DFT results

r2SCAN meta-GGA run on InScN2 (space group P-3m1) finished: GH = 64.87 GPa, VRH Young's modulus = 171.4 GPa, single-crystal elastic constant C11 = 228.3 GPa, single-crystal elastic constant C12 = 155.0 GPa, single-crystal elastic constant C13 = 107.0 GPa
GGA-PBEsol run on YHfPt6 (space group Cmmm), atomic ordering with Cmmm symmetry finished: ΔHf = -1.07 eV atom⁻¹
r2SCAN meta-GGA run on Ba2DySbO6 (space group Fm-3m) finished: largest single-site spin moment (m_max) = 4.822 μB
GGA-PBEsol run on Cd3PbS3Se (space group Amm2) finished: directionally averaged hole effective mass (harmonic mean) = 0.876 mₑ, median energy of optical transitions = 4.724 eV
rVV10 run on SnHBr3 (space group P6_3) (remark: without LO-TO splitting) finished: highest Γ-point phonon frequency = 1884 1/cm
HISS run on Ni3Ga (space group I4/mmm), -1.5% [110] uniaxial strain finished: theoretical energy gap = 0.00 eV; vs experiment: unstrained Ni3Ga (Cu3Au type, Pm-3m): band gap = 0 eV (a metal, no gap)
r2SCAN meta-GGA run on Ta2Ag (space group Fmmm) finished: cell volume per atom = 17.7 Å^3/atom
r2SCAN meta-GGA run on CsSnPBr6 (space group P312) finished: single-crystal elastic constant C11 = 16.37 GPa, single-crystal elastic constant C12 = 18.30 GPa, single-crystal elastic constant C13 = 9.25 GPa, single-crystal elastic constant C33 = 12.41 GPa, single-crystal elastic constant C44 = 4.46 GPa
WC run on V2GeO6 (space group C2/m), no spin (remark: doubtful: it includes the strain energy of another functional's geometry) finished: energy relative to the solution obtained from ferromagnetic initial spins = 54.75 meV per V atom
GGA-PBEsol run on Sc4Fe2O (space group I4/mmm), lattice parameters set to Sc4Ga2O values finished: near-Fermi-level density of states (DOS, window half-width ≈ 0.2 eV) = 1.208 states/eV per atom, spin polarisation in the vicinity of the Fermi level = -50.35 %, largest single-site spin moment (m_max) = 1.944 μB
GW (G₀W₀@r2SCAN) run on mercury diiodide (space group R-3m) finished: theoretical energy gap = 2.07 eV; vs experiment: HgI2 (tetragonal, P42/nmc): band gap = 2.13 eV (300 K, direct)
r2SCAN meta-GGA run on Fr3CsBrCl3 (space group Amm2) finished: ΔHf = -2.14 eV atom⁻¹